Relaxed structures from a DFT study of P on C's site at the C core of the Lomer edge dislocation in SiC (F-43m)

They can include metastable forms and reference structures, such as a clean host or a free molecule. Learned potentials proposed many of the starting structures, and made any amorphous part.

The defect in the dipole's cell (C279PSi280, charge +1), relaxed in r2SCAN:
560
Lattice="15.3561 -15.482 -1.5404 15.3562 15.482 1.5401 0 0 12.3218" pbc="T T T"
Si 15.324 -13.82 0.002
C 13.921 -12.654 -0.001
C 16.971 -12.726 0
Si 15.751 -9.395 0
Si 18.829 -9.443 0
Si 12.744 -9.312 0.001
Si 9.731 -9.201 0.002
C 20.432 -8.354 0
C 14.281 -8.262 0
C 17.315 -8.304 0
C 8.187 -8.196 0
C 11.273 -8.207 0
Si 6.649 -5.161 0
Si 9.726 -5.16 0
Si 12.735 -5.07 0
Si 15.73 -4.988 0
Si 18.817 -4.95 0
Si 21.961 -4.886 0
Si 25.128 -4.892 0
C 8.187 -4.178 0
C 5.178 -4.059 0
C 11.197 -4.059 0
C 14.163 -3.906 0
C 17.213 -3.86 0
C 20.337 -3.791 0
C 26.762 -3.807 0
C 23.547 -3.699 0
Si 7.038 -1.04 0
Si 9.336 -1.041 0
Si 4.182 -0.678 0
Si 12.191 -0.678 0
Si 1.138 -0.586 0
Si 15.232 -0.583 0
Si 25.735 -0.576 0
Si 18.309 -0.517 0
Si 28.772 -0.526 0
Si 21.423 -0.381 0
C 15.07 -14.907 1.541
Si 14.082 -11.561 1.542
Si 17.127 -11.632 1.541
C 18.761 -10.561 1.54
C 15.668 -10.489 1.54
C 12.692 -10.361 1.547
Si 8.187 -7.18 1.54
Si 11.274 -7.183 1.54
Si 14.29 -7.192 1.541
Si 17.325 -7.192 1.54
Si 20.434 -7.206 1.541
Si 23.543 -7.213 1.541
C 6.64 -6.177 1.54
C 9.735 -6.177 1.54
C 12.779 -6.117 1.54
C 15.789 -6.081 1.54
C 18.867 -6.075 1.541
C 21.988 -6.037 1.541
Si 8.187 -3.174 1.54
Si 5.252 -3.017 1.54
Si 11.123 -3.017 1.54
Si 14.037 -2.822 1.541
Si 17.088 -2.76 1.542
Si 20.243 -2.672 1.543
Si 23.543 -2.556 1.54
C 6.772 -2.049 1.54
C 9.603 -2.05 1.54
C 3.932 -1.759 1.54
C 12.443 -1.759 1.54
C 15.459 -1.67 1.54
C 18.548 -1.611 1.54
C 28.542 -1.619 1.543
C 21.754 -1.471 1.538
Si 6.237 1.434 1.541
Si 10.137 1.433 1.541
Si 3.052 1.597 1.541
Si 13.32 1.597 1.541
Si 16.404 1.663 1.541
Si 19.415 1.763 1.544
C 8.184 2.407 1.541
C 4.78 2.654 1.54
C 11.591 2.654 1.54
C 14.756 2.757 1.541
C 17.803 2.833 1.541
C 20.678 3.061 1.55
Si 6.621 5.943 1.54
Si 9.752 5.941 1.541
Si 12.902 6.035 1.541
Si 15.981 6.083 1.541
Si 18.988 6.166 1.541
Si 21.997 6.28 1.541
C 8.187 7.109 1.54
C 11.299 7.125 1.541
C 14.417 7.173 1.541
C 17.451 7.217 1.541
C 20.457 7.276 1.54
Si 18.997 10.41 1.54
Si 12.923 10.517 1.541
Si 16.005 10.488 1.54
C 14.522 11.617 1.541
C 17.569 11.575 1.54
Si 26.869 -2.715 1.565
C 25.365 -1.536 1.573
Si 27.663 1.757 1.55
Si 22.222 2.114 1.578
C 26.421 3.076 1.56
C 23.527 3.341 1.555
Si 24.868 2.187 1.724
Si 15.319 -13.82 3.081
C 13.919 -12.652 3.081
C 16.97 -12.726 3.081
Si 15.751 -9.395 3.081
Si 18.829 -9.443 3.081
Si 12.747 -9.307 3.086
Si 9.731 -9.196 3.084
C 20.432 -8.354 3.081
C 14.283 -8.258 3.083
C 17.316 -8.304 3.081
C 8.186 -8.191 3.082
C 11.274 -8.203 3.081
Si 6.649 -5.16 3.08
Si 9.726 -5.16 3.08
Si 12.735 -5.07 3.08
Si 15.731 -4.987 3.081
Si 18.818 -4.95 3.081
Si 21.963 -4.884 3.081
Si 25.125 -4.891 3.084
C 8.187 -4.177 3.08
C 5.178 -4.059 3.081
C 11.197 -4.059 3.08
C 14.164 -3.906 3.081
C 17.214 -3.86 3.081
C 20.337 -3.791 3.082
C 26.763 -3.816 3.096
C 23.544 -3.696 3.082
Si 7.038 -1.04 3.081
Si 9.337 -1.041 3.08
Si 4.18 -0.678 3.081
Si 12.195 -0.678 3.081
Si 1.131 -0.584 3.082
Si 15.246 -0.583 3.081
Si 18.348 -0.515 3.081
Si 28.744 -0.52 3.083
Si 21.54 -0.363 3.084
Si 25.561 -0.371 3.092
C 5.897 0.376 3.081
C 10.477 0.375 3.08
C 2.8 0.514 3.081
C 13.574 0.514 3.08
C 16.661 0.577 3.08
C 19.758 0.676 3.08
C 27.331 0.672 3.083
C 22.725 1.071 3.086
C 24.365 1.061 3.133
Si 8.186 3.574 3.081
Si 4.908 3.76 3.081
Si 11.465 3.758 3.081
Si 14.603 3.849 3.082
Si 17.649 3.92 3.083
Si 20.594 4.112 3.09
Si 26.5 4.129 3.103
Si 23.532 4.316 3.1
C 6.596 4.782 3.081
C 9.777 4.78 3.081
C 12.969 4.919 3.081
C 16.063 4.992 3.082
C 19.044 5.114 3.084
C 22.001 5.28 3.087
C 25.076 5.275 3.084
Si 11.299 8.27 3.082
Si 14.41 8.282 3.082
Si 17.443 8.285 3.081
Si 20.456 8.298 3.08
C 9.745 9.441 3.082
C 12.869 9.398 3.083
C 15.944 9.397 3.081
C 18.952 9.364 3.08
Si 14.649 12.715 3.083
Si 17.696 12.659 3.081
C 16.272 13.81 3.081
C 15.068 -14.907 4.621
Si 14.079 -11.561 4.621
Si 17.126 -11.632 4.621
C 18.761 -10.561 4.621
C 15.667 -10.489 4.621
C 12.683 -10.369 4.621
Si 8.187 -7.176 4.621
Si 11.275 -7.18 4.621
Si 14.292 -7.189 4.621
Si 17.326 -7.192 4.621
Si 20.434 -7.206 4.621
Si 23.543 -7.213 4.621
C 6.639 -6.175 4.621
C 9.735 -6.175 4.621
C 12.78 -6.116 4.621
C 15.791 -6.079 4.621
C 18.868 -6.075 4.621
C 21.989 -6.037 4.621
Si 8.187 -3.174 4.621
Si 5.251 -3.017 4.621
Si 11.124 -3.017 4.621
Si 14.04 -2.821 4.621
Si 17.094 -2.758 4.621
Si 20.253 -2.667 4.621
Si 26.84 -2.677 4.625
Si 23.543 -2.54 4.621
C 6.771 -2.049 4.621
C 9.603 -2.05 4.621
C 3.93 -1.759 4.621
C 12.445 -1.759 4.621
C 15.464 -1.67 4.621
C 18.558 -1.61 4.621
C 28.532 -1.614 4.621
C 21.771 -1.478 4.62
C 25.324 -1.485 4.622
Si 6.236 1.434 4.621
Si 10.14 1.433 4.621
Si 3.05 1.597 4.621
Si 13.325 1.596 4.621
Si 16.414 1.662 4.621
Si 19.434 1.76 4.622
Si 27.656 1.761 4.625
Si 22.251 2.092 4.628
C 8.185 2.407 4.621
C 4.78 2.654 4.621
C 11.594 2.653 4.621
C 14.761 2.755 4.621
C 17.813 2.83 4.621
C 20.698 3.051 4.623
C 26.39 3.051 4.625
C 23.543 3.327 4.625
Si 6.622 5.943 4.621
Si 9.752 5.941 4.621
Si 12.902 6.035 4.622
Si 15.982 6.083 4.622
Si 18.988 6.168 4.623
Si 21.995 6.287 4.625
C 8.187 7.109 4.621
C 11.299 7.125 4.622
C 14.417 7.173 4.622
C 17.451 7.219 4.622
C 20.455 7.28 4.622
Si 18.997 10.411 4.621
Si 12.923 10.515 4.628
Si 16.004 10.489 4.622
C 14.52 11.617 4.623
C 17.568 11.575 4.621
Si 24.834 2.092 4.654
Si 15.319 -13.82 6.16
C 13.919 -12.652 6.161
C 16.97 -12.726 6.161
Si 15.751 -9.395 6.161
Si 18.829 -9.443 6.161
Si 12.747 -9.307 6.156
Si 9.731 -9.196 6.157
C 20.432 -8.354 6.161
C 14.283 -8.259 6.159
C 17.316 -8.304 6.161
C 8.186 -8.192 6.16
C 11.274 -8.203 6.16
Si 6.648 -5.16 6.162
Si 9.726 -5.16 6.162
Si 12.736 -5.069 6.161
Si 15.733 -4.986 6.161
Si 18.82 -4.948 6.161
Si 21.965 -4.882 6.161
Si 25.122 -4.885 6.161
C 8.187 -4.177 6.162
C 5.177 -4.059 6.162
C 11.197 -4.059 6.161
C 14.165 -3.905 6.161
C 17.216 -3.858 6.161
C 20.34 -3.79 6.161
C 26.752 -3.798 6.161
C 23.545 -3.693 6.161
Si 7.038 -1.04 6.161
Si 9.337 -1.041 6.161
Si 4.179 -0.678 6.161
Si 12.197 -0.678 6.161
Si 1.129 -0.584 6.161
Si 15.248 -0.583 6.161
Si 18.352 -0.515 6.161
Si 28.738 -0.517 6.161
Si 21.546 -0.365 6.161
Si 25.544 -0.369 6.161
C 5.897 0.376 6.161
C 10.478 0.375 6.161
C 2.799 0.514 6.161
C 13.576 0.514 6.161
C 16.664 0.576 6.161
C 19.761 0.674 6.161
C 27.329 0.673 6.161
C 22.725 1.069 6.161
C 24.362 1.063 6.161
Si 8.186 3.574 6.161
Si 4.908 3.76 6.161
Si 11.466 3.758 6.161
Si 14.606 3.848 6.161
Si 17.654 3.918 6.161
Si 20.604 4.106 6.161
Si 26.485 4.111 6.161
Si 23.541 4.301 6.161
C 6.596 4.782 6.161
C 9.777 4.78 6.161
C 12.97 4.918 6.161
C 16.066 4.99 6.161
C 19.05 5.11 6.161
C 22.009 5.276 6.161
C 25.076 5.275 6.161
Si 11.298 8.271 6.162
Si 14.409 8.281 6.163
Si 17.442 8.287 6.162
Si 20.454 8.302 6.161
C 9.743 9.441 6.163
C 12.868 9.396 6.165
C 15.942 9.398 6.162
C 18.95 9.367 6.161
Si 14.64 12.719 6.162
Si 17.693 12.659 6.161
C 16.268 13.811 6.161
C 15.07 -14.907 7.701
Si 14.082 -11.561 7.699
Si 17.127 -11.632 7.701
C 18.761 -10.561 7.701
C 15.668 -10.489 7.701
C 12.692 -10.361 7.695
Si 8.187 -7.18 7.702
Si 11.274 -7.183 7.701
Si 14.29 -7.192 7.701
Si 17.326 -7.192 7.701
Si 20.434 -7.206 7.701
Si 23.543 -7.213 7.7
C 6.639 -6.176 7.702
C 9.735 -6.177 7.702
C 12.779 -6.117 7.702
C 15.79 -6.081 7.701
C 18.868 -6.075 7.701
C 21.988 -6.037 7.701
Si 8.187 -3.174 7.702
Si 5.251 -3.016 7.702
Si 11.124 -3.016 7.701
Si 14.04 -2.821 7.701
Si 17.094 -2.758 7.701
Si 20.252 -2.667 7.701
Si 26.84 -2.677 7.698
Si 23.543 -2.54 7.701
C 6.771 -2.049 7.702
C 9.604 -2.05 7.701
C 3.93 -1.759 7.702
C 12.445 -1.759 7.701
C 15.464 -1.67 7.701
C 18.558 -1.61 7.702
C 28.532 -1.614 7.701
C 21.771 -1.478 7.702
C 25.324 -1.485 7.7
Si 6.236 1.434 7.701
Si 10.139 1.433 7.701
Si 3.05 1.597 7.701
Si 13.325 1.596 7.701
Si 16.414 1.662 7.701
Si 19.434 1.76 7.7
Si 27.656 1.761 7.697
Si 22.251 2.092 7.694
Si 24.834 2.092 7.668
C 8.185 2.407 7.701
C 4.78 2.654 7.701
C 11.594 2.653 7.701
C 14.761 2.755 7.701
C 17.813 2.83 7.701
C 20.698 3.051 7.7
C 26.39 3.051 7.697
C 23.543 3.327 7.697
Si 6.621 5.942 7.701
Si 9.752 5.94 7.701
Si 12.902 6.034 7.701
Si 15.982 6.082 7.701
Si 18.988 6.168 7.699
Si 21.995 6.287 7.697
C 8.187 7.108 7.701
C 11.298 7.124 7.702
C 14.418 7.171 7.701
C 17.451 7.218 7.7
C 20.455 7.28 7.7
Si 18.996 10.411 7.702
Si 12.916 10.525 7.702
Si 16.001 10.491 7.702
C 14.517 11.619 7.702
C 17.566 11.575 7.702
Si 15.324 -13.82 9.24
C 13.921 -12.654 9.242
C 16.971 -12.726 9.241
Si 15.751 -9.395 9.241
Si 18.829 -9.443 9.241
Si 12.744 -9.312 9.241
Si 9.731 -9.201 9.24
C 20.432 -8.354 9.241
C 14.281 -8.262 9.242
C 17.315 -8.304 9.241
C 8.187 -8.196 9.242
C 11.273 -8.207 9.242
Si 6.649 -5.161 9.242
Si 9.726 -5.16 9.242
Si 12.735 -5.07 9.241
Si 15.731 -4.988 9.241
Si 18.817 -4.95 9.241
Si 21.963 -4.884 9.241
Si 25.125 -4.891 9.239
C 8.187 -4.178 9.242
C 5.178 -4.059 9.242
C 11.197 -4.059 9.242
C 14.164 -3.906 9.241
C 17.214 -3.86 9.241
C 20.337 -3.792 9.24
C 26.763 -3.817 9.227
C 23.544 -3.696 9.24
Si 7.038 -1.04 9.242
Si 9.337 -1.041 9.241
Si 4.18 -0.678 9.241
Si 12.195 -0.678 9.241
Si 1.131 -0.584 9.241
Si 15.246 -0.583 9.241
Si 18.348 -0.515 9.241
Si 28.744 -0.519 9.239
Si 21.539 -0.363 9.238
Si 25.561 -0.371 9.23
C 5.897 0.377 9.242
C 10.477 0.376 9.242
C 2.8 0.514 9.242
C 13.574 0.514 9.242
C 16.661 0.577 9.242
C 19.758 0.676 9.242
C 27.332 0.672 9.239
C 22.725 1.071 9.236
C 24.365 1.061 9.189
Si 8.186 3.574 9.242
Si 4.908 3.76 9.241
Si 11.465 3.758 9.241
Si 14.603 3.849 9.241
Si 17.649 3.92 9.24
Si 20.594 4.112 9.233
Si 26.5 4.129 9.219
Si 23.532 4.316 9.222
C 6.596 4.782 9.242
C 9.777 4.78 9.241
C 12.969 4.918 9.242
C 16.063 4.991 9.241
C 19.044 5.113 9.238
C 22.001 5.28 9.235
C 25.076 5.275 9.237
Si 11.298 8.271 9.241
Si 14.409 8.281 9.24
Si 17.443 8.286 9.241
Si 20.456 8.298 9.242
C 9.743 9.441 9.24
C 12.869 9.396 9.238
C 15.943 9.397 9.241
C 18.952 9.364 9.242
Si 14.64 12.719 9.241
Si 17.693 12.66 9.242
C 16.268 13.811 9.242
Si 24.868 2.187 10.597
C 25.365 -1.536 10.749
Si 22.222 2.114 10.744
C 15.079 -14.907 10.782
Si 14.08 -11.563 10.782
Si 17.127 -11.632 10.782
C 18.761 -10.561 10.782
C 15.667 -10.49 10.782
C 12.683 -10.371 10.782
Si 8.187 -7.181 10.782
Si 11.274 -7.184 10.782
Si 14.29 -7.193 10.782
Si 17.325 -7.192 10.781
Si 20.433 -7.206 10.781
Si 23.543 -7.213 10.781
C 6.64 -6.177 10.782
C 9.734 -6.177 10.782
C 12.779 -6.118 10.782
C 15.789 -6.081 10.781
C 18.867 -6.075 10.781
C 21.988 -6.037 10.781
Si 8.187 -3.174 10.782
Si 5.252 -3.017 10.782
Si 11.123 -3.017 10.782
Si 14.037 -2.822 10.781
Si 17.088 -2.761 10.78
Si 20.243 -2.672 10.778
Si 26.869 -2.715 10.758
Si 23.543 -2.556 10.782
C 6.772 -2.049 10.782
C 9.603 -2.05 10.782
C 3.932 -1.759 10.782
C 12.443 -1.759 10.782
C 15.459 -1.67 10.782
C 18.548 -1.611 10.782
C 28.542 -1.619 10.779
C 21.754 -1.471 10.784
Si 6.237 1.434 10.782
Si 10.137 1.433 10.782
Si 3.052 1.597 10.781
Si 13.32 1.597 10.781
Si 16.404 1.663 10.781
Si 19.415 1.763 10.778
Si 27.663 1.757 10.772
C 8.184 2.406 10.782
C 4.78 2.654 10.782
C 11.591 2.653 10.782
C 14.756 2.757 10.782
C 17.803 2.832 10.781
C 20.678 3.061 10.772
C 26.421 3.076 10.762
C 23.527 3.341 10.767
Si 6.621 5.943 10.782
Si 9.752 5.941 10.782
Si 12.902 6.035 10.782
Si 15.981 6.083 10.781
Si 18.988 6.166 10.781
Si 21.997 6.28 10.781
C 8.187 7.109 10.782
C 11.298 7.125 10.781
C 14.417 7.173 10.781
C 17.451 7.217 10.782
C 20.457 7.275 10.782
Si 18.997 10.41 10.782
Si 12.923 10.515 10.775
Si 16.004 10.489 10.781
C 14.52 11.616 10.78
C 17.568 11.575 10.782
C 5.898 0.377 12.322
C 10.474 0.376 12.322
C 2.803 0.514 12.322
C 13.567 0.515 12.322
C 16.641 0.578 12.322
C 19.7 0.674 12.322
C 27.351 0.662 12.322
P 24.292 0.984 12.322
C 22.499 1.104 12.322
Si 8.186 3.574 12.322
Si 4.908 3.76 12.322
Si 11.464 3.758 12.322
Si 14.602 3.849 12.322
Si 17.648 3.92 12.322
Si 20.597 4.107 12.322
Si 26.485 4.114 12.322
Si 23.543 4.3 12.322
C 6.595 4.782 12.322
C 9.776 4.78 12.322
C 12.968 4.919 12.322
C 16.062 4.992 12.322
C 19.046 5.11 12.322
C 22.01 5.268 12.322
C 25.075 5.269 12.322
Si 11.299 8.27 12.322
Si 14.41 8.282 12.322
Si 17.443 8.285 12.322
Si 20.456 8.298 12.322
C 9.745 9.441 12.321
C 12.869 9.398 12.321
C 15.944 9.397 12.322
C 18.952 9.364 12.322
Si 14.649 12.715 12.32
Si 17.696 12.658 12.322
C 16.272 13.81 12.322
